{"formula": "N vacancy with added H and F near the interface of Al2O3 on GaN(0001)", "case": "1.5 Å deep in GaN, interface 1, Ga-face (0001) GaN/Al2O3", "xc": "DFT-r2SCAN", "remark": "one site in one model; the defect moves or rebonds away from this site; includes a wider rearrangement of the stack; a lower state of another sort isn't counted; its depth differs with its charge; not checked against measurements", "ΔEb (positive if bound) vs. free H and F atoms, charge +3 in both initial and final states [eV]": 6.90, "binding energy (positive if bound) relative to a free H atom and a free F atom (Fermi level at the VBM of GaN) [eV]": 6.90}